Computed values

rev-vdW-DF2 run on HI adsorbed on Si-terminated NbSi2(10-12) precovered with 5.2 I per nm², supercell area of 1.53 nm² finished: shortest I-Si distance (adsorbate I, surface Si) = 3.11 Å, I–H bond length in the adsorbate = 1.71 Å
rev-vdW-DF2 run on I adatom on Si-terminated TaSi2(10-12) at an Si precoverage of 11.8 nm⁻², supercell area of 1.53 nm² finished: shortest I-Si distance (adsorbate I, surface Si) = 2.48 Å